Calculated properties

PBE run on scandium hafnium nitride ScHf4N5 (#87), under uniaxial strain of -3% in the [110] direction finished: density of states within about 0.2 eV of the Fermi level = 0.267 states/eV per atom, energy relative to the unstrained cell = 15.21 meV/atom, uniaxial stress, positive in tension = -14.24 GPa
Tersoff (force field) run on SiGe (P-6m2), -1.5% biaxial strain in the (10-10) plane, other dimensions held finished: energy relative to the unstrained cell = 6.567 meV/atom, mean in-plane stress, positive in tension = -3.403 GPa
PBEsol run on Cs3Cl2Br (#71), under uniaxial strain of -1.2% in the [100] direction finished: energy relative to the unstrained cell = 0.265 meV/atom, uniaxial stress, positive in tension = -0.141 GPa
PW91 run on SnGeRhVTe6, sheet, +4.8% biaxial strain in its plane finished: largest spin moment on one atom = 1.983 μB
GLLB-SC run on GaAl2N2P (P21), +1% uniaxial strain along [100] (remark: doubtful) finished: hole mass (harmonic mean over directions) = 0.569 m_e
MS2 run on strontium nitride fluoride (Sr2NF) (#166) finished: calculated band gap = 1.6 eV
PW91 run on CaYAl8 (Cmmm), +1.2% uniaxial strain along [010] finished: density of states within about 0.2 eV of the Fermi level = 0.516 states/eV per atom
PBE run on ordered Ga0.5Al0.5N (#156), ordered P3m1 structure with 17% unlike-atom pairs finished: volume = 11 Å³/atom
PBE run on LaScBiAlO6 (R3), -1.2% uniaxial strain along [1-100] finished: volume = 13 Å³/atom
SevenNet-l3i5 (machine-learned potential) run on epsilon-FeSi (P213), -2% biaxial strain in the (111) plane finished: energy relative to the unstrained cell = 9.407 meV/atom, mean in-plane stress, positive in tension = -7.014 GPa
PBEsol run on antimony oxybromide (SbOBr), 2D sheet, fixed VOBr cell finished: ionization energy = 6.2 eV
PET-OMat-S (machine-learned potential) run on Ti3Ta3C4N2 (#99) finished: bulk modulus = 284 GPa
AM05+U run on ordered CuSn0.5Ge0.5O3 (#146) finished: net moment = 0.2 μB/atom
PBEsol run on ordered Mg0.5Zn0.5O (#156), under uniaxial strain of -1.5% in the [0001] direction finished: hole mass (harmonic mean over directions) = 1.041 m_e, energy relative to the unstrained cell = 0.926 meV/atom, uniaxial stress, positive in tension = -1.479 GPa
rev-vdW-DF2 run on cadmium tin sulfide CdSnS2 (#99), under an applied pressure of 2 GPa (remark: doubtful) finished: density of states within about 0.2 eV of the Fermi level = 0.222 states/eV per atom
PBE run on Cr4MnB2As (I4/mcm) finished: volume = 10 Å³/atom
r2SCAN run on CuAu-ordered GaSb0.5As0.5 (#115) finished: energy of formation = -0.3 eV/atom
PBE+D3(BJ) run on 2H-tungsten diselenide, -4.5% strain along [0001], no Poisson relaxation finished: energy relative to the unstrained cell = 11.66 meV/atom, uniaxial stress, positive in tension = -4.664 GPa
r2SCAN run on ordered ZnS0.5Se0.5 (#156), under biaxial strain of -3.6% in the (0001) plane, other dimensions fixed finished: mean distance to the nearest neighbour = 2.321 Å, shortest distance from Se to its first shell of neighbours = 2.365 Å, longest distance from Se to its first shell of neighbours = 2.403 Å
PBEsol run on Li2AlGa2As (P3m1), +3% biaxial strain in the (10-10) plane, other dimensions held (remark: doubtful) finished: energy relative to the unstrained cell = 11.33 meV/atom
rVV10 run on HfSnS3Se (#156) finished: bulk modulus = 37 GPa
revPBE run on AgNaHI (#99) finished: hole mass (harmonic mean over directions) = 0.511 m_e
MACE-MPA-0 (machine-learned potential) run on ordered HfGe0.5Si0.5O4 (#82), (110) biaxial strain, ε = +2.4% finished: energy relative to the unstrained cell = 12.81 meV/atom, mean in-plane stress, positive in tension = 8.034 GPa
MS2 run on rock-salt NbC (Fm-3m) finished: elastic constant C44 = 178.2 GPa, Poisson's ratio (Hill average) = 0.220, longitudinal speed of sound in a polycrystal = 8.829 km/s, transverse speed of sound in a polycrystal = 5.291 km/s, elastic Debye temperature = 781.3 K; vs experimental value: C44 = 150 GPa (rock salt, single crystal), Poisson's ratio = 0.22 (298 K), Debye temperature = 742 K (from elastic constants, per gram-atom of alloy)